Computed values

Formula  Space group  Theory  Result
Zr3Hf3Ge2P  P-62m  DFT-r2SCAN  calculated density 9.495 g/cc; average nearest-neighbour interatomic distance 2.749 angstrom; unit cell dimension a 7.271 angstrom; lattice parameter c 3.764 angstrom; average distance from Hf to its 12 nearest neighbors 3.007 angstrom
Ba2CuF6  Cmce  DFT-r2SCAN  maximum site-projected spin moment 0.768 μ_B